With r²SCAN+rVV10, we obtain for MgCs$_{7}$Te$_{5}$F$_{23}$ in #2 an E$_{form}$ of -2.58 eV per atom.
With vdW-DF-cx, we obtain for LiSmSi in Pnma a density ρ of 5.06 g cm⁻³, an energy relative to competing phases of 13 meV per atom and a N(E$_{F}$) of 0.22 per eV per atom.
Calculations on KB$_{4}$CN$_{3}$ in #187 with HSE06 hybrid DFT yield a calculated band gap of 2.41 eV.
Calculations on GdKO$_{2}$ in #166 with r2SCAN meta-GGA yield an average volume per atom of 16.6 Å^3/atom.
Calculations on KLa2ThSb2Te2 in R-3m with r²SCAN+rVV10 yield a magnetization M of 0.00 μB per atom.
With r2SCAN meta-GGA, we obtain for Ni$_{31}$Si$_{12}$ in #150 a root-mean-square band velocity at E$_{F}$ of 1.62 10⁵ m/s, a plasma frequency ω$_{p}$ along a of 1.98 eV, an ω$_{p}$,b of 1.98 eV and a plasma energy along the c direction of 1.70 eV.
With r²SCAN+rVV10, we obtain for LiAs$_{3}$O$_{8}$ in #14 a density ρ of 5.56 g cm⁻³, an energy relative to competing phases of 48 meV per atom and a cohesive energy per atom of 4.23 eV per atom.
Calculations on AlScNiO$_{4}$ in #91 with r²SCAN+U yield an elastic shear modulus of 96 GPa and an E of 249 GPa.